DFT results

rev-vdW-DF2 gives CCHCHCO on Pt(111) a shortest interfacial C–Pt bond, adsorbate C to surface Pt of 2.00 Å, a maximum C-C bond length within the adsorbate of 1.48 Å, a max. C-H bond length (adsorbate) of 1.10 Å and an intra-adsorbate C–O bond length of 1.21 Å.